compound  system  theory  remark  ground-state Bader charge of N [e]  Bader charge on N in the core-hole state, including the charge of the hole [e]  core-hole-induced increase in the adsorbate's Bader electron count (overestimates CT)
hydroxylated anatase TiO2(001), with 4.7 terminal OH per nm²  N atom (in C10H31N5Ta; bonded to H, 2 C and Ta) of reacted Ta(NMe2)5 (turned into C10H31N5Ta (with H from the slab, on O)), coverage 0.78 per nm²  r²SCAN on r²SCAN+rVV10 geometries  the real surface's full reconstruction is left out; other products may be lower  -1.19  -1.20  0.08
bare β-Si3N4(0001)  N atom (in C6H18N3Si; bonded to 2 C and Si) of reacted SiH(NMe2)3 (split into C6H18N3Si (on N and Si) and H (on N)), coverage 0.67 per nm²  r²SCAN on r²SCAN+rVV10 geometries  the surface is metastable, as it has a lower form; other products may be lower  -1.50  -1.31  0.22